niobium disilicide (NbSi₂) (P6₂22, no. 180), migration of the Co interstitial; optB86b-vdW on r²SCAN geometries; magnetic moment of Co (at the transition state): 0 μB
gaseous Mo(acac)3, name: tris(acetylacetonato)molybdenum; ωB97X-D3(BJ); zero-point energy: 9.309 eV
a bilayer of GaSe-type GaInS2 (S-Ga-In-S from the bottom) on PtSe2 in AbC BccB stacking, sites lettered from the bottom, anions in capitals, strained to a common lattice; LDA (remark: not checked against measurements); energy relative to AbC AbbA stacking: 18.51 meV per unit cell; interlayer spacing between the facing atomic planes: 2.983 Å; electrostatic potential step (vacuum above minus below): -330.8 mV; interlayer shear mode of rigid layers: 14.0 cm-1; interlayer breathing mode of rigid layers: 28.4 cm-1
the gas-phase protolysis Ta(NH2)Br4 + NH3 → Ta(NH2)2Br3 + HBr; PBE0-D3(BJ)//ωB97X-D3(BJ) (remark: the same calculation in ωB97M-V missed its lab check on activation energies); transition-state enthalpy at 298 K (relative to the separated reactants, singlet path, step 1 of 2): 16.5 kJ/mol
Hf_Mo–H_ad defect pair in a free-standing trigonal-prismatic (2H) MoSe₂ monolayer; rev-vdW-DF2 (remark: the same atoms are lower as another defect; not checked against measurements); binding energy (positive if they attract) (between neutral defects): 1.37 eV
inward diffusion of H at the Si-terminated ZrSi2(021) surface, axes c < a < b, 1.6 H atoms/nm², from its most stable site on the surface to that up to 2.58 Å deep; rev-vdW-DF2 (remark: not checked against measurements); overall barrier (without zero-point energy): 0.83 eV; zero-point correction to the barrier: -0.01 eV; rate prefactor (300 °C): 7.4e+12 s⁻¹
HfO₂/SiO₂ on s-Si₀.₇₅Ge₀.₂₅(001) (pseudomorphic to Si), O atom (bonded to 2 Si at 1.61 to 1.63 Å with an angle of 149°; 2.2 Å from the defect's centre; at the Si0.75Ge0.25/SiO2 interface at the channel's lower face) at a Si dangling bond (backed by two Ge and one O) with added Br (charge 0; 0.6 Å into the amorphous SiO2 from the Si0.75Ge0.25/SiO2 interface at the channel's lower face) in a stack; PBEsol ΔSCF on HSE06 geometries (remark: atoms' shifts narrowly missed their lab check; one small model of the interface; the alloy is an ordered stand-in); core-level O 1s binding-energy shift (relative to the mean line inside the amorphous SiO2 on the channel's upper face without the defect): -1.08 eV; initial-state part of the O 1s shift (relative to the mean line inside the amorphous SiO2 on the channel's upper face without the defect): -0.08 eV; final-state (screening) part of the O 1s shift (relative to the mean line inside the amorphous SiO2 on the channel's upper face without the defect): -1.00 eV
polar o-Hf₀.₅Zr₀.₅O₂ co-doped on the cation sublattice with Al (6.25%) and W (3.12%), stress-free, one quasi-random Zr15Hf14Al2WO64 cell, uniform polarization reversal through the tetragonal structure; r²SCAN+rVV10 (remark: the tetragonal structure is distorted); volume per cation site (at the transition state): 33.50 Å³; calculated band gap (at the transition state): 3.1 eV
amorphous In-Zn-O with In:Zn = 1:3, Zn atom (bonded to 4 O; 2.50 Å from the defect) at interstitial H (charge -1; as a hydroxyl; nearest metals Zn at 2.2 Å, Zn at 2.4 Å, Zn at 2.5 Å, Zn at 2.5 Å and Zn at 2.6 Å); HSE06 on r²SCAN geometries (remark: such values missed their lab check; a learned potential made the glass; it may ionize in a larger cell; metals trap two of the electrons, and in HSE06 such forms are almost never as stable as charge +1; the sign means little, as η is near 1); quadrupole coupling C_Q of ⁶⁷Zn: -18.6 MHz
amorphous In-Ga-Zn oxide (In:Ga:Zn = 2:1:2), Ga atom (neighbours O at 1.86, 1.88, 1.90, 1.98 and 2.33 Å; nearest metal Zn at 2.85 Å), defect-free, quenched sample 5; HSE06 ΔSCF on r²SCAN geometries (remark: not checked against measurements; a learned potential made the glass); core-level Ga 2p binding-energy shift (relative to its element's mean in the defect-free film): -0.15 eV
gaseous GeH2F2; ωB97X-D3(BJ); dipole moment: 2.64 D
atomic N overlayer on the Al-Ru co-terminated (110) face of RuAl, 1.01 nm² cell; rev-vdW-DF2 (remark: not checked against measurements; the surface itself rearranges; may be far too high, as forms that rebuild the surface were set aside); mean formation energy per adsorbate (14.8 per nm², against N2(g)): -0.12 eV; mean formation energy per adsorbate (15.8 per nm², against N2(g)): 0.73 eV
hydrogen-terminated germanium (111) with one Ge-H bond per top-layer atom, etch step (*Ge)2Ge(OH)2 + H2O(g) + NH3(g) → (*Ge)Ge(OH)3 + *GeH + NH3(g) (H2O breaking the Ge-Ge back bond, with NH3 as the proton's relay; once the site has reacted with 1 H2O), 1.25 nm² cell; HSE06-D3(BJ)//r²SCAN+rVV10 (remark: its k-points omit Γ, so the gap may be too wide); calculated gap of the thin slab with its surface states (before the step): 1.88 eV; highest occupied level of the slab (before the step, relative to vacuum): -5.02 eV; lowest unoccupied level of the slab (before the step, relative to vacuum): -3.14 eV; calculated gap of the thin slab with its surface states (after the step, with any gaseous product gone): 1.89 eV; highest occupied level of the slab (after the step, with any gaseous product gone, relative to vacuum): -4.93 eV; lowest unoccupied level of the slab (after the step, with any gaseous product gone, relative to vacuum): -3.04 eV
aluminum nitride (AlN) (P6₃mc, no. 186), P replacing N at an edge-type threading dislocation with an a-type Burgers vector, Burgers vector 1/3⟨11-20⟩, line along [0001], glide plane (1-100), core structure: 4 ring, one defect per 10.0 Å of line; r²SCAN (remark: not checked against measurements); transition level above the bulk valence band (+2/0, at the core): 1.13 eV; transition level above the bulk valence band (+1/0, in the bulk): 0.46 eV
cubic aluminum arsenide, complex of Si substituting for Al and an Al vacancy defect, charge 0, Cs symmetry; r²SCAN (remark: the ground state's spin is unsure); mean distance from Si to 4 As neighbours (for the defect's Si, 64-site cell, one k-point): 2.398 Å; net spin moment: 2 μB
Zn₂SnO₄ (P₄₁₂₂) with substitutional Si_Zn on 3.12% of Zn sites, 7.7×10²⁰ /cm³, periodic array of neutral dopants, site beside 4 O, at the undoped r2SCAN lattice, a competing form, moved to the site beside 6 O, site symmetry 2; r²SCAN (remark: not checked against measurements); energy relative to the preferred form with site symmetry 2: 0.11 eV; mean nearest-neighbor distance of Si: 1.840 Å; shortest nearest-neighbor distance of Si: 1.796 Å; longest nearest-neighbor distance of Si: 1.894 Å; displacement of Si from the lattice site: 0.08 Å
Al(CH₃)₂ClI* + ZrI₃* → Zr(CH₃)I₃* + Al(CH₃)ClI* over Al-terminated ZrAl₃(110) in the D0_23 structure; rev-vdW-DF2 (remark: this method puts whole depositions too far uphill); reaction energy (each species adsorbed separately): -0.75 eV
GaP (F-43m) with Sn replacing 3.12% of the Ga atoms (7.7×10²⁰ cm⁻³), periodic array of neutral dopants, at the undoped r2SCAN lattice, no spin-orbit coupling; r²SCAN (remark: the same calculation in HSE06 missed its lab check); calculated change in the band gap (undoped host with as many electrons in jellium): -0.009 eV
amorphous In-Zn-O with In:Zn = 1:5, O atom (bonded to 4 Zn; 3.09 Å from the defect) at interstitial H (charge -1; as H on metal; nearest metals Zn at 1.6 Å, Zn at 1.7 Å, Zn at 2.9 Å, Zn at 3.2 Å and Zn at 3.2 Å); HSE06 on r²SCAN geometries (remark: such values missed their lab check; a learned potential made the glass; usually not the lowest form at this charge; includes a lasting rearrangement of the glass); quadrupole coupling C_Q of ¹⁷O: 2.91 MHz
Si2CN4 (Aea2), Fe on C's site, with chemical potentials relative to the elements of -0.31 eV for Fe and 0 eV for C; r²SCAN with HSE06 band edges (remark: the host itself is unstable; the chemical potentials are unsure; not converged with the cell's size; an unsure finite-size correction; not checked against measurements); formation energy with Fermi level at valence band top (charge -3): 16.31 eV; formation energy with Fermi level at valence band top (charge -4): 22.66 eV
initial complex formed between MoOCl₃ and HCOOH in the gas phase before protolytic cleavage to MoO(HCOO)Cl₂ and HCl, doublet; ωB97X-D3(BJ); H-Cl distance (bond that the reaction forms): 2.03 Å; H-Cl Mayer bond order (bond that the reaction forms): 0.17
amorphous In-Ga-O with In:Ga = 2:1, O atom (bonded to 3 In and 1 Ga; 2.97 Å from the defect) at interstitial H (charge +1; as a hydroxyl; nearest metals In at 2.5 Å, In at 2.6 Å, In at 2.7 Å, In at 2.7 Å and Ga at 3.2 Å); LAK on r²SCAN geometries (remark: such values missed their lab check; a learned potential made the glass); quadrupole coupling C_Q of ¹⁷O: 2.64 MHz
polar o-phase (Pca21) Hf₀.₅Zr₀.₅O₂(001) with RuAl(110) top and bottom contacts shorted together, 8 cation planes thick, ordered alloy, CsCl-type RuAl strained to fit the film, abrupt single-domain model, polarization counted from cubic fluorite, with 1/2 O removed and 1/2 N added for each outermost cation at its top interface, polarized toward the top interface; PBEsol with a finer k-mesh on r²SCAN+rVV10 geometries (remark: not checked against measurements; includes any change in the interface's reconstruction); energy change from the stoichiometric interface (relative to O2 and N2 at 0 K, uncorrected): 2.25 eV per O replaced
amorphous mixed oxide of indium, gallium and zinc in the atomic proportions 4:1:1, mean spectrum of 8 random O atoms, defect-free, quenched sample 6, 1 eV broadening, energy scale calibrated to ZnO's measured peak; r²SCAN with a full core hole (remark: such values missed their lab check; a learned potential made the glass); onset of the O K-edge absorption (where the cross-section reaches 0.25 Mb): 531.83 eV; centroid of the O K-edge absorption (over 528 to 548 eV): 538.31 eV; peak energy of the O K-edge absorption (the only peak): 534.1 eV
reaction 3 Ni(EtCp)2(g) + 11/2 AlCl3(g) → Ni3Al(s) + 9/2 AlCl(g) + 21 C2H2(g) + 12 HCl(g); r²SCAN+rVV10//rev-vdW-DF2 (remark: this method missed its lab check, putting depositions too far uphill); electronic reaction energy: 72.19 eV; reaction free energy with each gas at 1 bar (200 °C): 47.45 eV; reaction free energy with each gas at 1 bar (300 °C): 42.98 eV; reaction free energy with each gas at 1 bar (400 °C): 38.48 eV
an O vacancy near the interface of amorphous HfO2 on monolayer WS2, 4.3 Å into the amorphous HfO2 from interface 2, at a site bonded to 4 Hf; r²SCAN+rVV10 (remark: one site in one model; one charge is only metastable; includes a wider rearrangement of the stack; not converged with the cell's size; a lower structure may be missing; the same calculation in HSE06 missed its lab check); transition level above valence band of monolayer WS2 (+2/+1): 2.80 eV; transition level above valence band of monolayer WS2 (+2/0): 2.54 eV
amorphous mixed oxide of indium, gallium and zinc in the atomic proportions 2:3:1, H atom (of a hydroxyl; nearest O at 1.043 and 1.41 Å; its O has Ga at 1.83 Å (which has 4 O), In at 2.15 Å (6 O)) at interstitial H (charge -1; as a hydroxyl; nearest metals Ga at 2.4 Å, Ga at 2.5 Å, In at 2.6 Å, Ga at 2.8 Å and In at 3.2 Å); LAK on r²SCAN geometries (remark: such values missed their lab check, which had only other elements; a learned potential made the glass; the structure isn't a minimum in HSE06; metals trap two of the electrons, and in HSE06 such forms are almost never as stable as charge +1); quadrupole coupling C_Q of ²H: 0.110 MHz; field-gradient asymmetry η: 0.27
reduction of aqueous [WF₅(OH)] by one electron and one H⁺ to give [WF₅(H₂O)]; PBE0-D3(BJ)/SMD//B3LYP-D4 with no outer waters (remark: the same calculation in ωB97M-V/SMD missed its lab check; the method's mean absolute error on like measurements is 0.38 V); standard reduction potential vs SHE: 0.02 V
bare InP(110), surface P atom (bonded to 3 In, and to Ti of the adsorbate; 0.2 Å below the adsorbate-free surface's top heavy atom) beside the adsorbed product of the step Ti(NMe2)4 → Ti(NMe2)3* + NMe2*, coverage 0.68 per nm²; r²SCAN+rVV10 (remark: the product may have lower forms); shortest bond length P-In: 2.52 Å; longest bond length P-In: 2.67 Å; bond length P-Ti (to the adsorbate): 2.49 Å
the aqueous cleavage of the Si-O bond of Si(NH2)(OH)2-OSiH3 (a cluster model of silicon oxynitride) by water (helped by NH3), 3 further explicit waters, etchant at 1 mol/L, associative path; r²SCAN-D4/SMD//B3LYP-D4 (remark: this method missed its lab check; the change with temperature is unreliable; probably overstates the barrier, as another protonated group would leave first); log10 of the Eyring rate per bond in s⁻¹ (80 °C, 1 mol/L of etchant): 5.0
amorphous mixed oxide of indium, gallium and zinc in the atomic proportions 1:3:6, O atom (bonded to 1 In, 1 Ga and 1 Zn; 3.37 Å from the defect) at interstitial H (charge +1; as a hydroxyl; nearest metals Zn at 2.3 Å, Zn at 2.4 Å, Zn at 2.8 Å, Zn at 2.9 Å and In at 2.9 Å); HSE06 on r²SCAN geometries (remark: such values missed their lab check; a learned potential made the glass); quadrupole coupling C_Q of ¹⁷O: 3.52 MHz
additional silver atom in an amorphous Si-rich SiN:H matrix with 13 atomic percent hydrogen, charge +2, Fermi level at mid-gap, mean over cells' lowest sites; r²SCAN+rVV10 on r²SCAN geometries (remark: not checked against measurements; the glass is a bond-switching model; charge or spin leaves the guest in some cells); solution energy (against bulk Ag): 3.43 eV; solution energy (against a free Ag atom): 0.26 eV